DFT results

Task: estimate the r2SCAN result for Cu2MnInSe4 (space group I-42m).
Answer: net moment 0.50 μB per atom

Task: estimate the r²SCAN+U result for K2CoCr4O14·2H2O (space group P-1).
Answer: mean Bader basin volume (K) 20.3 Å³, mean Bader basin volume (Co) 8.9 Å³, mean Bader basin volume (Cr) 7.3 Å³, mean Bader basin volume (O) 17.2 Å³ and mean Bader basin volume (H) 1.8 Å³